Computed values

* Sn2Pb2S3Se (R-3m), -3% axial strain in the [0001] direction: MACE-MPA-0 (machine-learned potential) energy relative to the unstrained cell 2.515 meV/atom, uniaxial stress, positive in tension -0.955 GPa
* Ti2CuAs4 (P-4m2): r²SCAN density 6.441 g/cm³, mean distance to the nearest neighbour 2.525 Å, lattice constant a 3.646 Å, lattice constant c 8.900 Å, mean distance from the Ti site to its 10 nearest neighbours 2.790 Å
* V3MoSi2Ge2 (Pmm2): PBEsol (remark: without LO-TO splitting) top optical phonon 409 cm⁻¹
* Cd7SeTe6 (R3m): PET-OMAD-S (machine-learned potential) lowest optical phonon at the zone centre (negative if imaginary) 16.37 cm⁻¹, mean lattice thermal conductivity at 300 K 4.018 W/(m K), lattice thermal conductivity across the c axis at 300 K 3.929 W/(m K), lattice thermal conductivity along the c axis at 300 K 4.194 W/(m K), mean lattice thermal conductivity at 300 K with a single isotope of each element 4.077 W/(m K)
* cadmium mercury zinc selenide Cd3HgZn2Se6 (Cm): PBEsol volume 26.3 Å³ per atom
* Pb2Sn2SeTe3 (R3m), +1% biaxial strain in the (0001) plane, other dimensions held: MACE-MPA-0 (machine-learned potential) energy relative to the unstrained cell 1.595 meV/atom, mean in-plane stress, positive in tension 0.756 GPa
* Al2Cl2IBr3 (P1): MACE-MPA-0+D3(BJ) (machine-learned potential) bulk modulus 18 GPa
* C3BrN (P21/m), under 3 GPa pressure: r2SCAN+D3(BJ) (remark: without LO-TO splitting) top optical phonon 2317 cm⁻¹
* hafnium tantalum niobium carbide HfTaNbC2 (Imm2), +2% equibiaxial strain in (001), other strain components zero: PBEsol (remark: without LO-TO splitting) top optical phonon 633 cm⁻¹
* copper zinc gallium telluride CuZn2GaTe4 (I-42m), +1.6% biaxial strain parallel to (100): r²SCAN (remark: without LO-TO splitting) top optical phonon 197 cm⁻¹
* Ag2MgSiS4 (I-42m), under 4 GPa pressure: LDA calculated smallest direct gap 1.626 eV
* WMoSi2 (P21/m): r2SCAN+SOC energy of formation -0.19 eV per atom
* Ga4Zn2InMgBa2 (C222): r2SCAN+rVV10+SOC volume 23.3 Å³ per atom
* niobium tungsten sulfide NbW2S4 (C2/m): HSE06 volume 16.4 Å³ per atom
* ScCuAl2 (P4/mmm): AM05 lowest optical phonon at the zone centre (negative if imaginary) 129.1 cm⁻¹
* CsSbS2 (R3m): PBEsol+D3(BJ) energy of formation -0.84 eV per atom
* intermetallic Hf3Ru2Cu (P4/mmm): SevenNet-l3i5 (machine-learned potential) (remark: without LO-TO splitting) top optical phonon 161 cm⁻¹
* potassium rubidium yttrium iodide K2RbYI6 (R3): PBEsol volume 47.6 Å³ per atom
* Li2AgPS4 (I-42m), [100]–[001] shear strain: +4.5%: M06-2X calculated band gap 5.62 eV
* antiperovskite InSc3N (Pm-3m), -1.2% axial strain in the [110] direction: PBEsol (remark: without LO-TO splitting) top optical phonon 502 cm⁻¹
* Al2BAs3 (Imm2): PET-OMat-S+D3(BJ) (machine-learned potential) volume 19.5 Å³ per atom
* barium magnesium aluminum oxide Ba2MgAl2O6 (R-3m): HSE06 calculated band gap 4.24 eV
* intermetallic AlRuGa (Cmcm): HSEsol (remark: without LO-TO splitting) top optical phonon 401 cm⁻¹
* In2H2IBr3 (P3m1), same cell size and shape as Sc2H2IBr3: optB88-vdW density of states within about 0.2 eV of the Fermi level 0.281 states/eV per atom